{"compound": "WReO6", "space_group": "P4/mmm", "system": "neutral O vacancy (next to 2 Re), 32-atom cell", "method": "PBE", "average DOS within approximately ±0.4 eV of the Fermi level [states/eV per atom]": 0.268}
{"compound": "PtPd2NiSi4", "space_group": "Pm", "method": "PW91", "average DOS within approximately ±0.4 eV of the Fermi level [states/eV per atom]": 0.265}